Computed values

| Compound | Symmetry | Case | Method | Remark | Result |
|---|---|---|---|---|---|
| C₁₀H₁₄O₄Pd | No. 2 | - | CAM-B3LYP | - | computed minimum direct band gap 6.962 eV |
| TiSi₃NbC₅ | No. 156 | -1% uniaxial strain parallel to [0001] | DFT (PBEsol) | - | density of states within about 0.2 eV of the Fermi energy 0.323 states/eV per atom; strain energy 1.227 meV atom⁻¹; uniaxial stress σ (positive in tension) -3.105 GPa |
| ZnTa2O6 | P42/mnm | +1% biaxial strain in the (100) plane | hybrid DFT (HSE06) | - | energy at which optical absorption first reaches 10 per micrometre 4.945 eV; reflectance at 589 nm 14.30 %; real refractive index (589 nm) 2.216; extinction coefficient k at 589 nm 0.000; real refractive index (193 nm) 2.591; extinction coefficient k at 193 nm 1.395 |
| Ge₇C | No. 215 | - | DFT (LDA) | - | atomic volume 18.9 Å3/atom |
| Ru₃Ni | No. 25 | (001) biaxial strain, ε = -0.75% | CHGNet 0.3.0 (machine-learned potential) | - | atomic volume 13.2 Å3/atom |
| Ga5Al3Sb5As3 | Pm | - | DFT (r2SCAN) | - | mass per unit volume 4.845 g/cm³; avg. NN distance rNN 2.544 angstrom; lattice parameter a 8.535 angstrom; cell length b 4.236 angstrom; unit-cell parameter c 11.98 angstrom; conventional unit cell angle β 90.45 deg |
| CoNiAl₂ | No. 139 | - | WC | - | density of states within about 0.2 eV of the Fermi energy 0.697 states/eV per atom |
| Y4Co2InGa3 | Cm | - | DFT (PBEsol) | - | density of states within about 0.2 eV of the Fermi energy 0.750 states/eV per atom |
| TiVCSi | No. 164 | - | r²SCAN+rVV10 | - | density of states within about 0.2 eV of the Fermi energy 0.420 states/eV per atom |
| MgCoFe₂B | No. 123 | - | SCAN | - | computed electronic band gap 0.00 eV |
| Zn₃SnCd₆S₂Te₈ | No. 1 | - | DFT (PBEsol) | - | atomic volume 30.7 Å3/atom |
| ordered PbSe₀.₇₅Te₀.₂₅ | No. 160 | - | DFT (PBEsol) | - | hole eff. mass (directional harmonic avg.) 0.476 mₑ |
| Sc₅SnTe₄ | No. 87 | - | DFT (r2SCAN) | - | density of states within about 0.2 eV of the Fermi energy 0.606 states/eV per atom |
| Ir₇In | No. 225 | - | DFT (r2SCAN) | - | isotropic aggregate VP 5.273 km/s; transverse wave speed cT in a polycrystalline solid 2.977 km/s; Debye temperature from elastic constants 401.3 K |
| ordered In₀.₂₅Al₀.₇₅As₀.₇₅P₀.₂₅ | No. 38 | - | DFT (r2SCAN) | - | computed electronic band gap 1.41 eV |
| C₅H₉NO₆S | No. 2 | +3% [001] uniaxial strain, lateral dimensions fixed | HSE06+D3 | doubtful | electron band mass 4.23 mₑ |